Calculated properties

Within DFT-r2SCAN, a nanosheet of ordered Sb₂Se₁.₅Te₁.₅ is found to have a lattice parameter a of 4.162 angstrom, a b of 7.165 angstrom and a thickness between the outermost atoms of 7.574 angstrom.
The (110) surface plane of Hf₂NiRu in P4/mmm (6.8 Å film) was studied in DFT-PBE, where its surface formation energy equals 1.81 J/m^2.